First-principles data

LuLa3O6 (Cm) | PBEsol+D3(BJ) (remark: doubtful: it includes the strain energy of another functional's geometry) | ΔE_mix vs. P-3m1 Lu2O3 and P-3m1 La2O3 33.43 meV/atom